Q: What does HSE06 on r²SCAN geometries give for 1.5×10²¹ cm⁻³ Ga-doped Si3Ge (P-4m2 host, Ge-site dopant fraction 12.5%) (ordered-alloy model without spin-orbit coupling, periodic arrangement of neutral dopant atoms, undoped bulk r2SCAN cell dimensions) (remark: not checked against measurements)?
A: The rms hole–impurity matrix element times supercell volume at momentum transfer 0.81 Å⁻¹, 0.34 eV from the band edge is 91 eV Å³.

Task: estimate the LAK on r²SCAN geometries result for InAs:Si (F-43m, [Si] = 1.1×10²¹ cm⁻³, 6.25% of the As sublattice) (ordered doping with neutral centers, lattice parameters constrained to undoped r2SCAN+rVV10 values, excluding spin-orbit coupling) (remark: not checked against measurements).
Answer: rms hole–impurity matrix element times supercell volume at momentum transfer 0.73 Å⁻¹, 0.26 eV from the band edge 100 eV Å³